Simulation summary

W(110) without adsorbates, one impact of a neutral 75 eV Ar atom, incidence along the surface normal, lateral distance 0.87 Å to an W atom at the top and 0.84 Å to an W atom 2.1 Å below the top, slab temperature 0 K by r²SCAN molecular dynamics (remark: not checked against measurements; a longer run might end differently; one trajectory, not a mean) => number of the slab's bonds left broken between the atoms that remain, after relaxing 11, number of bonds newly made in the slab between the atoms left, after relaxation 6